When CaK2Se2 (space group P-3m1) (+0.8% biaxial strain in the (10-10) plane) is calculated with RS-DDH, the theoretical band gap Eg is 3.42 eV.
We ran HSE on ScRh₂Ga (space group Cmcm, #63) and found that its theoretical band gap Eg is 0.00 eV.
We ran CHGNet 0.3.0 (machine-learned potential) on NiGaPb₂O₆ (space group R3, #146) and found that its atomic volume is 12.3 Å^3/atom.
We ran CHGNet 0.3.0 (machine-learned potential) on MnPd₄Pt (space group C2/m, #12) ((001) in-plane biaxial strain of +2%) and found that its E_strain is 6.251 meV/atom and its mean in-plane normal stress in the tension-positive convention is 3.175 GPa.
When SiC (space group P3m1) (+1% biaxial strain in the (11-20) plane) is calculated with GW (G₀W₀@r²SCAN), the theoretical min. direct gap is 3.982 eV. Experiment gives unstrained SiC (3C, F-43m) a smallest direct gap of 6.0 eV (298 K).
When 3R-MoSe₂ (space group R3m, #160) (-2% [0001] uniaxial strain) is calculated with HSE06+D3, the cell length a is 3.269 Å, the cell parameter along the c axis is 19.23 Å, the theoretical density is 7.108 g/cc, the mean distance to the closest neighbouring atom is 2.505 Å, the shortest Se–X distance (X in the first shell) is 2.505 Å and the longest Se bond length in the first coordination shell is 2.506 Å. Experiment gives unstrained MoSe2 (2H, P63/mmc) a density of 6.9 g/cm³. Experiment gives unstrained MoSe2 (3R, R3m) a = 3.292, c = 19.392 Å.
We ran LAK on CaPdAgSi₂ (space group I4̄m2, #119) and found that its atomic volume is 18.8 Å^3/atom.
We ran GGA-PBEsol on MnAu₉Pt₂ (space group P4/mmm, #123) and found that its formation energy per atom is 0.01 eV/atom.
When L10 FePt (P = 4 GPa) is calculated with WC (remark: doubtful), the MAE per atom (> 0 for easy axis) is 1.452 meV/atom.
When ZrCo2Sb2 (space group P-3m1) is calculated with GGA-PBEsol, the atomic volume is 17.8 Å^3/atom.
When C₁₂Cl₈N₄Se₂ (space group C2/m, #12) is calculated with DFT-LDA (remark: doubtful: it includes the strain energy of another functional's geometry), the formation energy per atom is 0.19 eV/atom.
When Ga5Al3Se7S (space group P3m1) (at 1 GPa) is calculated with r²SCAN+D3(BJ), the hole conductivity effective mass (directional harmonic mean) is 0.508 m₀.